{"compound": "cubic Rh", "space_group": "Fm-3m", "system": "Sb diffusion via vacancies, on the Rh sublattice, in a pair with one Rh vacancy", "method": "r²SCAN", "Bader charge of Sb (in the lowest state) [e]": 0.67, "magnetic moment of Sb (in the lowest state) [μB]": 0, "relaxation volume (in the lowest state) [Å³]": 0.5, "shortest Sb-Rh distance (in the lowest state) [Å]": 2.66}